Computed values

| Compound | System | Theory | Remark | Result |
|---|---|---|---|---|
| amorphous In-Ga-Zn oxide (In:Ga:Zn = 2:1:1) | O atom (bonded to 2 In, 1 Ga and 1 Zn; 3.11 Å from the defect) at an O vacancy (charge +2; the missing O was bonded to 2 In and 1 Zn; nearest metals In at 2.5 Å, In at 2.5 Å, Zn at 2.6 Å, Ga at 2.7 Å and Ga at 3.4 Å) | DFT-r2SCAN | such values missed their lab check; a learned potential made the glass; the sign means little, as η is near 1 | quadrupole coupling C_Q of ¹⁷O 2.08 MHz; field-gradient asymmetry η 1 |
| amorphous InGaZnO4 | O atom (bonded to 2 Ga and 1 Zn; 2.97 Å from the defect) at interstitial H (charge -1; as H on metal; nearest metals Zn at 1.7 Å, Ga at 1.7 Å, Ga at 3.1 Å, In at 3.4 Å and In at 3.4 Å) | HSE06 on r2SCAN geometries | such values missed their lab check; a learned potential made the glass; usually not the lowest form at this charge; includes a lasting rearrangement of the glass | quadrupole coupling C_Q of ¹⁷O 3.67 MHz |
| amorphous 1:3:2 indium-gallium-zinc oxide | O atom (bonded to 1 In, 1 Ga and 1 Zn; 1.65 Å from the defect) at interstitial H (charge +1; as a hydroxyl; nearest metals Ga at 2.4 Å, In at 2.7 Å, In at 2.7 Å, Ga at 3.0 Å and Zn at 3.3 Å) | DFT-r2SCAN | such values missed their lab check; a learned potential made the glass | quadrupole coupling C_Q of ¹⁷O -3.09 MHz; field-gradient asymmetry η 0.73 |
| amorphous 10:1:1 indium-gallium-zinc oxide | O atom (bonded to 4 In; 3.68 Å from the defect) at interstitial H (charge -1; as a hydroxyl; nearest metals In at 2.6 Å, Ga at 2.7 Å, In at 2.7 Å, In at 2.7 Å and In at 2.8 Å) | HSE06 on r2SCAN geometries | such values missed their lab check; a learned potential made the glass; it may ionize in a larger cell; metals trap two of the electrons, and in HSE06 such forms are almost never as stable as charge +1 | quadrupole coupling C_Q of ¹⁷O 2.14 MHz |
| amorphous In-Ga oxide (In:Ga = 3:1) | O atom (bonded to 2 In and 1 Ga; 3.54 Å from the defect) at interstitial H (charge +1; as a hydroxyl; nearest metals In at 2.6 Å, In at 2.7 Å, In at 2.8 Å, In at 2.9 Å and In at 3.0 Å) | DFT-r2SCAN | such values missed their lab check; a learned potential made the glass; includes a lasting rearrangement of the glass | quadrupole coupling C_Q of ¹⁷O 5.26 MHz; field-gradient asymmetry η 0.38 |
| amorphous 1:3:6 indium-gallium-zinc oxide | O atom (bonded to 1 Ga and 3 Zn at 1.84 to 2.11 Å), defect-free, quenched sample 4 | r2SCAN with semicore states | such values missed their lab check; a learned potential made the glass | quadrupole coupling C_Q of ¹⁷O -3.46 MHz |
| amorphous 1:1:4 indium-gallium-zinc oxide | O atom (bonded to 4 Zn; to 1 In and 3 Zn without the defect; 2.30 Å from the defect) at interstitial H (charge -1; as a hydroxyl; nearest metals Zn at 2.5 Å, Zn at 2.6 Å, In at 2.7 Å, In at 2.8 Å and Zn at 2.9 Å) | DFT-r2SCAN | such values missed their lab check; a learned potential made the glass; it may ionize in a larger cell; metals trap two of the electrons, and in HSE06 such forms are almost never as stable as charge +1 | quadrupole coupling C_Q of ¹⁷O 3.32 MHz; field-gradient asymmetry η 0.68 |
| amorphous In-Zn-O with In:Zn = 1:1 | O atom (bonded to 4 In; 3.85 Å from the defect) at interstitial H (charge -1; as H on metal; nearest metals In at 1.7 Å, In at 1.9 Å, In at 2.7 Å, In at 2.8 Å and In at 3.4 Å) | LAK on r2SCAN geometries | such values missed their lab check; a learned potential made the glass; usually not the lowest form at this charge | quadrupole coupling C_Q of ¹⁷O -1.33 MHz |